| Compound | Symmetry | System | Theory | Valence band maximum below the vacuum level [eV] |
|---|---|---|---|---|
| (11-20) In4GaAs5 surface | R3m | t_film = 4.2 Å | HSE | 5.55 |